- S solute at the Σ5(310)[001] STGB in fcc Ag, solute concentration at the boundary of 1 atom/1.07 nm²: DFT-r2SCAN (remark: not checked against measurements) solute segregation energy at the fracture surface, lowest-energy site of both surfaces, relative to a substitutional site in bulk Ag (negative means attraction to the surface) -1.44 eV